Calculated properties

Ru growth on Ru(0001) by thermal ALD from dicarbonyl(cyclopentadienyl)(ethyl)ruthenium(II), CH3CH2I and H2 dosed in that order, doses: 10 Pa for 2 s then 100 Pa for 10 s then 100 Pa for 10 s, with 5 s purges | a mean-field microkinetic model on r2SCAN+rVV10//rev-vdW-DF2 (worse than guessing on published processes) (remark: this model missed its lab check; the model has no sink for the precursor's carbon, so any that stays limits growth; self-limited growth, with solid C favoured) | net growth per cycle (GPC) of Ru at 400 °C: 1.4 atoms/nm²
thermal ALD of RuSi on Ru/Si-terminated CsCl-type RuSi(110) from Ru(acac)3, then SiHCl3, then H2, doses: 10 Pa for 2 s then 100 Pa for 10 s then 100 Pa for 10 s, with 5 s purges, acac: acetylacetonate | a mean-field microkinetic model on optB88-vdW//rev-vdW-DF2 (worse than guessing on published processes) (remark: this model missed its lab check; the model has no sink for the precursor's carbon, so any that stays limits growth; some by-products' volatility is assumed; saturation is unsure, as dense layers rebuild the surface; no growth of RuSi, with solid SiO2 favoured; that may be false, as this functional puts deposition too far uphill) | net growth per cycle (GPC) of Ru at 200 °C: 0.00 atoms/nm² | net growth per cycle (GPC) of Si at 200 °C: 0.00 atoms/nm² | net growth per cycle (GPC) of Ru at 400 °C: 0.10 atoms/nm² | net growth per cycle (GPC) of Si at 400 °C: 0.033 atoms/nm²